gas-phase dissociative electron attachment e⁻ + iPrNH2 → CH3CHNH2 + CH3⁻, parent molecule: isopropylamine by PBE0-D3(BJ)//ωB97X-D3(BJ) (remark: not checked against measurements) → minimum energy thermochemically required for the reaction at 0 K 3.41 eV
gas-phase dissociative ionization e⁻ + TeH(SiMe3) → TeH⁺ + SiMe3 + 2 e⁻ by r2SCAN-D4//ωB97X-D3(BJ) (remark: not checked against measurements) → minimum energy thermochemically required for the reaction at 0 K 11.84 eV
gas-phase dissociative ionization e⁻ + BMe2(SMe) → BMe(SMe) + CH3⁺ + 2 e⁻ by PBE0-D3(BJ)//ωB97X-D3(BJ) (remark: not checked against measurements) → minimum energy thermochemically required for the reaction at 0 K 14.19 eV
gas-phase dissociative electron attachment e⁻ + CH2(SiMe3)2 → (CH3)3SiCH2Si(CH2)(CH3)2⁻ + H, parent molecule: bis(trimethylsilyl)methane by PBE0-D3(BJ)//ωB97X-D3(BJ) (remark: not checked against measurements) → minimum energy thermochemically required for the reaction at 0 K 3.24 eV
the gas-phase dissociative electron attachment e⁻ + SnHCl → SnCl⁻ + H by PBE0-D3(BJ)//ωB97X-D3(BJ) (remark: not checked against measurements) → minimum energy thermochemically required for the reaction at 0 K 1.04 eV
gas-phase ion-pair formation e⁻ + MgEt(OH) → MgEt⁺ + OH⁻ + e⁻ by CCSD(T)//ωB97X-D3(BJ) (remark: not checked against measurements) → minimum energy thermochemically required for the reaction at 0 K 9.43 eV
reaction WClBr4(g) + e⁻ → WClBr3⁺(g) + Br(g) + 2e⁻ by B2GP-PLYP-D3(BJ)//ωB97X-D3(BJ) (remark: not checked against measurements) → minimum energy thermochemically required for the reaction at 0 K 9.96 eV
the gas-phase ion-pair formation e⁻ + WF5(OSiMe3) → WF4(OSiMe3)⁺ + F⁻ + e⁻ by PBE0-D3(BJ)//ωB97X-D3(BJ) (remark: not checked against measurements) → minimum energy thermochemically required for the reaction at 0 K 8.98 eV
electron-impact cracking of FeBr(CO) gas to FeBr⁺ + CO + 2e⁻ by B2GP-PLYP-D3(BJ)//ωB97X-D3(BJ) (remark: not checked against measurements) → minimum energy thermochemically required for the reaction at 0 K 9.74 eV
electron-attachment-induced fragmentation of vapor-phase MoI3 into MoI2⁻ and neutral I by PBE0-D3(BJ)//ωB97X-D3(BJ) (remark: not checked against measurements) → minimum energy thermochemically required for the reaction at 0 K -0.25 eV
gas-phase ion-pair formation e⁻ + MoO2Cl2(NHMe2) → MoOCl2(NHMe2)⁺ + O⁻ + e⁻ by ωB97M-V//ωB97X-D3(BJ) (remark: not checked against measurements) → minimum energy thermochemically required for the reaction at 0 K 11.14 eV
gas-phase dissociative electron attachment e⁻ + AlMe(OSiMe3) → Al(OSiMe3) + CH3⁻ by B2GP-PLYP-D3(BJ)//ωB97X-D3(BJ) (remark: not checked against measurements) → minimum energy thermochemically required for the reaction at 0 K 1.39 eV
CrO2Cl⁻ formation from gaseous CrO2Cl(NH2) by electron-induced dipolar dissociation with loss of NH2⁺ by ωB97M-V//ωB97X-D3(BJ) (remark: not checked against measurements; unsure, as CCSD(T) disagrees; the double hybrid and the other functionals disagree) → minimum energy thermochemically required for the reaction at 0 K 10.19 eV
the gas-phase dissociative electron attachment e⁻ + Pt(CO)4 → Pt(CO)3⁻ + CO by ωB97M-V//ωB97X-D3(BJ) (remark: not checked against measurements) → minimum energy thermochemically required for the reaction at 0 K -0.54 eV
reaction RuO3F2(g) + e⁻ → RuO3F⁺(g) + F(g) + 2e⁻ by CCSD(T)//ωB97X-D3(BJ) (remark: not checked against measurements; some of this molecule's thresholds have a large triples correction) → minimum energy thermochemically required for the reaction at 0 K 11.76 eV
appearance of Cl⁺ from gaseous ZnCl2(OH2) under electron impact (co-products: ZnCl(OH2) + 2 e⁻) by CCSD(T)//ωB97X-D3(BJ) (remark: not checked against measurements) → minimum energy thermochemically required for the reaction at 0 K 17.54 eV